alpha-cristobalite SiO2 (101) surface, single silanol coverage 4.9 /nm², reaction O-Fe(C5H5)* + H2 → O-FeH* + CpH (co-reactant's ligand exchange; following O-H* + FeCp2 → O-Fe(C5H5)* + CpH; the grafted Fe is bonded to one O and one OH of the surface), slab model with a 1.63 nm² lateral cell; transition-state theory on ωB97M-V//r2SCAN+rVV10 (remark: r2SCAN+rVV10 missed its lab check on barriers); log10 r (r in s⁻¹ per free site), from the gas phase at 1 Torr and 100 °C: -14.8; log10 r (r in s⁻¹ per free site), from the gas phase at 1 Torr and 200 °C: -10.9; log10 r (r in s⁻¹ per free site), from the gas phase at 1 Torr and 300 °C: -8.3; log10 r (r in s⁻¹ per free site), from the gas phase at 1 Torr and 400 °C: -6.6
germanium (100)-(2×1) surface whose dimers each carry one OH and one H, with OH always on the same side of the row, etch step (*Ge)2(*GeH)Ge(OH) + HCl(g) → (*Ge)(*GeH)GeCl(OH) + *GeH (HCl breaking the Ge-Ge back bond), the Ge atom with initial neighbours O 1.80 Å, Ge 2.44 Å, Ge 2.45 Å, Ge 2.52 Å, cleaving its 2.45 Å bond, 1.28 nm² slab cell; transition-state theory on HSE06-D3(BJ)//r2SCAN+rVV10 with a ωB97M-V cluster correction (remark: r2SCAN+rVV10 missed its lab check on barriers; a higher saddle may lie on the way; a lower path may exist; the saddle covers only a later part of the step); log₁₀ of the barrier-crossing rate (s⁻¹ per free site) from the gas phase at 25 °C and 1 Torr: -25.1; log₁₀ of the barrier-crossing rate (s⁻¹ per free site) from the gas phase at 250 °C and 1 Torr: -13.0; log₁₀ of the barrier-crossing rate (s⁻¹ per free site) from the gas phase at 600 °C and 1 Torr: -6.5
otherwise H-passivated 4H-SiC(0001), reaction H(g) + SiH2Cl* → SiH2* + HCl(g) (abstraction by a radical) at a surface Si atom, co-adsorbed H on an adjacent Si, slab supercell with 0.98 nm² surface area per side; transition-state theory on rev-vdW-DF2//r2SCAN+rVV10 (remark: r2SCAN+rVV10 missed its lab check on barriers); log10 r (r in s⁻¹ per free site), from the gas phase at 1 Torr and 1100 °C: 5.0; log10 r (r in s⁻¹ per free site), from the gas phase at 1 Torr and 1350 °C: 5.1; log10 r (r in s⁻¹ per free site), from the gas phase at 1 Torr and 1600 °C: 5.2
clean Si(111)-2×2 with adatoms, reaction SiF4(g) → SiF3* + F* (dissociative adsorption; SiF3 goes to the Si rest atom and F to the Si adatom) at an adatom and the nearest rest atom (bare Si and bare Si), 1.54 nm² cell; transition-state theory on r2SCAN+rVV10 (remark: this method missed its lab check on barriers); log10 of the barrier-crossing rate in s⁻¹ per vacant site from the gas phase at 400 °C and 1 Torr: 1.7; log10 of the barrier-crossing rate in s⁻¹ per vacant site from the gas phase at 600 °C and 1 Torr: 1.9; log10 of the barrier-crossing rate in s⁻¹ per vacant site from the gas phase at 800 °C and 1 Torr: 2.0; log10 of the barrier-crossing rate in s⁻¹ per vacant site from the gas phase at 1000 °C and 1 Torr: 2.1; log10 of the rate constant (s⁻¹) for reaction from the adsorbed state at 400 °C: 9.7; log10 of the rate constant (s⁻¹) for reaction from the adsorbed state at 600 °C: 10.1